Computed values

At the ωB97M-V//ωB97X-D3(BJ) level, the gas-phase ion-pair formation e⁻ + GaMe2(iBu) → GaMe2⁻ + iBu⁺ (rearranged) + e⁻ (remark: not checked against measurements) shows a thermochemical threshold energy at 0 K of 8.48 eV.
At the PBE0-D3(BJ)//ωB97X-D3(BJ) level, the gas-phase ion-pair formation e⁻ + Ga(hfac) → Ga⁺ + hfac⁻ + e⁻ (hfac: hexafluoroacetylacetonato) (remark: not checked against measurements) shows a thermochemical threshold energy at 0 K of 6.60 eV.
At the r2SCAN-D4//ωB97X-D3(BJ) level, the gas-phase EI fragmentation pathway FeCl2 + e⁻ → FeCl + Cl⁺ + 2e⁻ (remark: not checked against measurements; a ground state's spin is unsure) shows a thermochemical threshold energy at 0 K of 17.76 eV.
At the B2GP-PLYP-D3(BJ)//ωB97X-D3(BJ) level, the gas-phase ion-pair formation e⁻ + n-C3F7OCF=CF2 → CF3CFCF2OCFCF2⁺ (rearranged) + F⁻ + e⁻ (parent molecule: perfluoro(propyl vinyl ether)) (remark: not checked against measurements; a ground state's spin is unsure) shows a thermochemical threshold energy at 0 K of 10.65 eV.
At the CCSD(T)//ωB97X-D3(BJ) level, the gas-phase dissociative ionization e⁻ + RuOCl2 → RuCl2⁺ + O + 2 e⁻ (remark: not checked against measurements; some of this molecule's thresholds have a large triples correction; a ground state's spin is unsure; spin-contaminated) shows a thermochemical threshold energy at 0 K of 14.15 eV.
At the CCSD(T)//ωB97X-D3(BJ) level, the gas-phase ion-pair dissociation e⁻ + RuO3F2 → RuO3F⁺ + F⁻ + e⁻ (remark: not checked against measurements; some of this molecule's thresholds have a large triples correction) shows a thermochemical threshold energy at 0 K of 8.42 eV.
At the ωB97M-V//ωB97X-D3(BJ) level, the gas-phase ion-pair formation e⁻ + BMe(OEt) → BMe⁺ + OEt⁻ + e⁻ (remark: not checked against measurements) shows a thermochemical threshold energy at 0 K of 11.76 eV.
At the r2SCAN-D4//ωB97X-D3(BJ) level, the gas-phase dissociative ionization e⁻ + BCl2(OEt) → BCl(OEt) + Cl⁺ + 2 e⁻ (remark: not checked against measurements) shows a thermochemical threshold energy at 0 K of 18.04 eV.